Calculated properties

Q: What does transition-state theory on RPBE//r²SCAN+rVV10 give for the reaction GeH4(g) + Cl* → H* + GeH3Cl(g) (exchange with a surface group; the two bonds swap partners) at a surface Si atom on Cl-covered Si(111) (surface cell area 1.15 nm²) (remark: not checked against measurements)?
A: The log10 of the number of barrier crossings per second per free site from the gas at 1 Torr, 400 °C is -18.3, the log10 of the number of barrier crossings per second per free site from the gas at 1 Torr, 600 °C is -13.5, the log10 of the number of barrier crossings per second per free site from the gas at 1 Torr, 800 °C is -10.4 and the log10 of the number of barrier crossings per second per free site from the gas at 1 Torr, 1000 °C is -8.3.

Task: estimate the transition-state theory on r²SCAN+rVV10 result for the etch step (*CH2)SiF2(CH3) + HCl(g) → *CH3 + SiClF2(CH3)(g) (HCl breaking the last Si-C back bond) on α-cristobalite SiO2(101) with 4.9 single silanols per nm² (1.63 nm² cell) (remark: this method missed its lab check on barriers).
Answer: decadic logarithm of the barrier-crossing frequency per vacant site in s⁻¹ from the gas at 1 Torr and 25 °C -20.6, decadic logarithm of the barrier-crossing frequency per vacant site in s⁻¹ from the gas at 1 Torr and 250 °C -10.7, decadic logarithm of the barrier-crossing frequency per vacant site in s⁻¹ from the gas at 1 Torr and 600 °C -5.4, log10 of the rate constant in s⁻¹ for passage from the adsorbed state through the TS at 25 °C -18.0, log10 of the rate constant in s⁻¹ for passage from the adsorbed state through the TS at 250 °C -5.0 and log10 of the rate constant in s⁻¹ for passage from the adsorbed state through the TS at 600 °C 1.8